Simulation summary

triclinic MgCr7S12O48 in P1 by r²SCAN+U => avg. Bader vol. (Mg) 4.5 Å^3, avg. Bader vol. (Cr) 7.6 Å^3, avg. Bader vol. (S) 3.4 Å^3, avg. Bader vol. (O) 14.9 Å^3
triclinic CsPO2S in P-1 by r²SCAN+rVV10 => avg. Bader vol. (Cs) 37.9 Å^3, avg. Bader vol. (P) 4.5 Å^3, avg. Bader vol. (O) 16.7 Å^3, avg. Bader vol. (S) 36.7 Å^3
orthorhombic AuCu5Pt6 in Immm by r²SCAN => Pt 5d PDOS per atom integrated over occupied states 9.1, Pt 5d-band center vs. E_F (occupied states) -2.90 eV, Cu 3d PDOS per atom integrated over occupied states 9.7, Cu 3d-band center vs. E_F (occupied states) -2.29 eV, Au 5d PDOS per atom integrated over occupied states 9.6, Au 5d-band center vs. E_F (occupied states) -4.56 eV
orthorhombic ZnCo3Y4 in Pmm2 by r²SCAN => avg. Bader vol. (Y) 18.1 Å^3, avg. Bader vol. (Co) 25.0 Å^3, avg. Bader vol. (Zn) 25.7 Å^3
rhombohedral Ag3LaS3 in R-3 by r²SCAN => calculated E_g^dir 1.66 eV
cubic IrCaLiH6 in F-43m by r²SCAN => conduction-band density-of-states effective mass 1.1 m_e, conduction band effective density of states N_c at 300 K 2.8e+19 cm⁻³, energy separation between the two lowest conduction bands 2.78 eV, hole effective mass m_p* 18 m_e, energy separation ΔE to the next valence band 0.00 eV
rhombohedral B6P in R-3m by GW (G0W0@r²SCAN) => calculated band gap E_g 3.36 eV; vs experimental value: band gap 3.3 eV (boron carbide type, 300 K, indirect, E perpendicular to c, optical absorption)
trigonal InGeO3 in P-31m by r²SCAN => bulk modulus B 116 GPa